Computed values

Compound	System	Functional	Remark	Lower-bound log₁₀ uptake-rate ratio, TiN(100)/SiO2, at 550 °C	Upper estimate of the log10 relative uptake rate, TiN (100) versus SiO2, at 550 °C
clean TiN(100) vs. a-SiO2 with 4.1 OH/nm²	initial uptake of MoCl5 after the inhibitor aniline (100 Pa; a full layer wherever it stays), precursor at 10 Pa	transition-state theory on r²SCAN+rVV10 (no better than guessing on published processes)	this method missed its lab check on sticking probabilities; first steps on ideal surfaces, not a film's selectivity; one patch of a glass that a learned potential made; the limits are for a further step that takes 1 s or no time; the slab has a lower form; this approach missed its lab check on selectivity; uptake on SiO2 may be too low; uptake on TiN(100) is rough	-6.1	-3.5